DFT results

When YZrSi2 (P21/m) is calculated with r²SCAN, the density is 5.02 g/cm3, the atomisation energy per atom is 5.67 eV/atom and the DOS at EF is 0.365 per eV per atom.
We ran r²SCAN on PuMg2Ni2 (Pmmn, No. 59) and found that its density is 7.31 g/cm3, its formation energy with respect to competing phases is 99 meV atom⁻¹, its atomisation energy per atom is 3.28 eV/atom and its DOS at EF is 0.76 per eV per atom.
We ran r2SCAN+D4 on ScSiTe (P4/nmm, No. 129) and found that its density is 5.25 g/cm3, its formation energy with respect to competing phases is 194 meV atom⁻¹ and its DOS at EF is 0.45 per eV per atom.
We ran r²SCAN on VCr2C2 (Cmcm, No. 63) and found that its density is 6.18 g/cm3, its formation energy with respect to competing phases is 78 meV atom⁻¹ and its DOS at EF is 0.60 per eV per atom.
We ran r²SCAN on Pb3ZnSi5O14 (P321, No. 150) and found that its density is 5.97 g/cm3, its formation energy with respect to competing phases is 61 meV atom⁻¹ and its atomisation energy per atom is 5.60 eV/atom.
We ran r²SCAN on CdGeS3 (Cc, No. 9) and found that its density is 4.02 g/cm3, its formation energy with respect to competing phases is 35 meV atom⁻¹ and its atomisation energy per atom is 3.30 eV/atom.
We ran r2SCAN+rVV10 on Rb2YbI2Cl2 (I4/mmm, No. 139) and found that its density is 4.28 g/cm3, its formation energy with respect to competing phases is -17 meV atom⁻¹ and its atomisation energy per atom is 3.50 eV/atom.
When Cs3ScCl6 (P21/c, No. 14) (without spin polarization) is calculated with r2SCAN+rVV10, the density is 3.10 g/cm3 and the atomisation energy per atom is 3.88 eV/atom.
When ThPt (Cmcm, No. 63) is calculated with r²SCAN, the density is 14.37 g/cm3, the formation energy with respect to competing phases is -135 meV atom⁻¹, the atomisation energy per atom is 7.12 eV/atom and the DOS at EF is 0.61 per eV per atom.
We ran r²SCAN on MgRh6As4 (P-6m2, No. 187) and found that its density is 9.38 g/cm3, its formation energy with respect to competing phases is 26 meV atom⁻¹, its atomisation energy per atom is 4.73 eV/atom and its DOS at EF is 0.45 per eV per atom.
We ran r²SCAN on rock-salt ScN (Fm-3m, No. 225) and found that its density is 4.30 g/cm3 and its atomisation energy per atom is 6.59 eV/atom. In the lab, it shows a density of 4.21 g/cm³ (cubic, theoretical density) and a cohesive energy of 6.7 eV per atom (rock-salt).
When TiNb4AlSn2 (I4/mcm, No. 140) is calculated with PBEsol, the density is 7.96 g/cm3 and the DOS at EF is 0.73 per eV per atom.
When Hf2Pb2B (P-3m1) is calculated with r²SCAN, the density is 11.89 g/cm3, the formation energy with respect to competing phases is 188 meV atom⁻¹, the atomisation energy per atom is 5.17 eV/atom and the DOS at EF is 0.75 per eV per atom.
We ran r2SCAN+rVV10 on BaInSiH (R-3m, No. 166) and found that its density is 4.85 g/cm3, its formation energy with respect to competing phases is 56 meV atom⁻¹, its atomisation energy per atom is 3.45 eV/atom and its DOS at EF is 0.02 per eV per atom.
We ran r²SCAN on Mg3AlP3 (P21/c, No. 14) and found that its density is 2.12 g/cm3, its formation energy with respect to competing phases is 32 meV atom⁻¹ and its atomisation energy per atom is 3.47 eV/atom.
When LiBaIn2I5 (Cmc21) is calculated with r2SCAN+rVV10, the density is 4.86 g/cm3 and the atomisation energy per atom is 3.01 eV/atom.